PET-OMat-S (machine-learned potential) run on V-Co-Al compound VCo₃Al₂ in P4/mmm, [001] axis strained uniaxially by +2.4% finished: min. optical phonon freq. at Γ (imag. as negative) = 144.5 1/cm
r2SCAN+D3(BJ) run on As1 Cl1 Se1 in P6₃mc finished: min. optical phonon freq. at Γ (imag. as negative) = 25.07 1/cm
DFT (PBEsol) run on Ag-Cu-In compound Ag₂CuIn in Pmmm finished: Poisson's ratio (Hill) = 0.381, isotropic aggregate VP = 3.892 km/s, S-wave velocity of the polycrystalline material = 1.705 km/s, Debye temperature from elastic constants = 225.4 K
r2SCAN meta-GGA run on Ni-In compound NiIn₂ in Fm-3m finished: bulk modulus B = 92 GPa